compound; symmetry; system; theory; volume [Å³ per atom]
PbSiGe2; Amm2; +0.8% uniaxial strain along [100]; DFT-r2SCAN; 26.2
SnPb4S3Se2; I4/mmm; -; DFT-r2SCAN; 27.4
SrCu2SiS4; No. 112; -; DFT-r2SCAN; 21.2
Mg3GaSn4; No. 47; biaxially strained by +1% in the (001) plane; SevenNet-l3i5 (machine-learned potential); 24.4